Computed values

compound & space group & functional & result \\
\hline
Ba$_3$Zn$_2$In$_4$ & No. 12 & DFT (r2SCAN) & bulk modulus B 32 GPa \\
Cu$_3$Al & No. 62 & DFT (r2SCAN) & ħω_p (intraband, unscreened) 6.84 eV; smallest principal Drude plasma energy ħω_p 6.65 eV; position of the lowest plasmon resonance 14.93 eV; −ε′/ε″ (633 nm) 2.1; total solar absorptance of an opaque surface 23 %; daylight transmission at 10 nm thickness 47 % \\
MgGa$_2$GeN$_4$ & No. 121 & DFT (r2SCAN) & electron band mass 0.22 m0 \\
CeZnSn & No. 194 & DFT (r2SCAN) & mean net atomic charge of Ce from Bader analysis 1.42 e; mean net atomic charge of Zn from Bader analysis -0.36 e; mean net atomic charge of Sn from Bader analysis -1.06 e \\
Rb2PaUO6 & P4/mmm & DFT (r2SCAN) & electron band mass 2.60 m0 \\
Tl$_2$PbUSe$_4$ & No. 10 & r2SCAN+rVV10 & effective mass of electrons at an angle of 3° to [10$\bar{1}$] 0.73 m0; electron mass parallel to the b-axis 2.5 m0; electron effective mass along [101] 9.8 m0 \\
Cs2BiCu3F12 & R-3m & r2SCAN+U & EFG tensor eigenvalue V$_{zz}$ for Cs -0.59 ×10²¹ V/m²; quadrupole asymmetry parameter for cesium 0.30; magnitude of e²qQ/h at the Cs site 0.049 MHz; Cs NQR frequency ν$_{NQR}$ (highest line) 0.010 MHz; EFG tensor eigenvalue V$_{zz}$ for Bi 8.64 ×10²¹ V/m²; quadrupole asymmetry parameter for bismuth 0.04 \\
V$_4$CP$_2$N & No. 164 & DFT (r2SCAN) & real part of the relative permittivity at 633 nm 2.2; imaginary relative permittivity (2nk) at 633 nm 22 \\